{"compound": "H_i defect in amorphous In-W oxide, cation ratio In:W = 14:1", "system": "averaged over sites", "method": "DD-PBE0", "remark": "a learned potential made the glass; not checked against measurements; some of its traps are shallow in r2SCAN, and may ionise in a larger cell", "energy as a hydroxyl beside two trapped electrons less that as a hydride (charge -1) [eV]": -0.64}